DFT results

hydroxylated m-HfO2(-111) with terminal and bridging OH coverages of 2.3 and 2.3 nm⁻², respectively, etch step *Hf + *OH + HCl(g) → *Hf-Cl + H2O(g) (HCl turning OH into H2O), 1.31 nm² cell | r2SCAN+rVV10 | hafnium-chlorine distance in the transition-state geometry, for the bond that forms: 2.96 angstrom | oxygen-hydrogen distance in the transition-state geometry, for the bond that forms: 1.35 angstrom | Cl-H separation at the saddle point (bond broken in the reaction): 1.49 angstrom | O-Hf interatomic distance at the saddle point, shorter of two bonds the reaction breaks: 2.22 angstrom | O-Hf distance at the transition state, a bond that the reaction breaks, longer of two: 2.33 angstrom | ω_imag at the TS, lower bound on its absolute value: 393 cm⁻¹